Simulation summary

amorphous InGaZnO$_{4}$ with a low mass density of 5.24 g cm⁻³, In atom (with a share of the trapped electrons; neighbours O at 2.11, 2.15 and 2.18 Å; nearest metal Zn at 2.60 Å; 2.73 Å from the defect) at interstitial H (charge -1; as a hydroxyl; nearest metals Ga at 2.5 Å, Zn at 2.5 Å, In at 2.7 Å, Zn at 3.0 Å and In at 3.1 Å) by r²SCAN ΔSCF (remark: not checked against measurements; a learned potential made the glass; it may ionize in a larger cell; metals trap two of the electrons, and in HSE06 such forms are almost never as stable as charge +1; includes a lasting rearrangement of the glass; without the cell's charged background, about 0.2 eV higher per unit of positive charge) => core-level In 3d binding-energy shift (relative to its element's mean in the defect-free film) -0.69 eV